DFT results

compound  symmetry  theory  formation energy from the elements [eV atom⁻¹]
InPt₂Zr  P6₃/mmc, No. 194  DFT (r2SCAN)  -0.96